DFT results

crystal; space group; theory; result
La2SiO5; C2/c; DFT (r2SCAN); "first-neighbor distance r(Si–O) 1.62 Å; first-neighbor distance r(La–O) 2.34 Å"
Ba2YAmO6; Fm-3m; DFT (r2SCAN); "first-neighbor distance r(Am–O) 2.12 Å; first-neighbor distance r(Y–O) 2.22 Å; first-neighbor distance r(Ba–O) 3.07 Å"